Computed values

| formula | case | method | remark | XPS chemical shift ΔEb of the Zn 2p level relative to its mean in the defect-free film [eV] |
|---|---|---|---|---|
| amorphous InGaZnO4 | Zn atom (neighbours O at 1.94, 1.94, 1.95 and 1.98 Å; nearest metal Zn at 3.03 Å; 2.07 Å from the defect) at an O vacancy (charge +2; the missing O was bonded to 1 In, 1 Ga and 1 Zn; nearest metals In at 1.7 Å, Zn at 2.1 Å, Zn at 3.0 Å, Ga at 3.1 Å and Ga at 3.4 Å) | r2SCAN ΔSCF | not checked against measurements; a learned potential made the glass; includes a lasting rearrangement of the glass; without the cell's charged background, about 0.2 eV higher per unit of positive charge | -0.75 |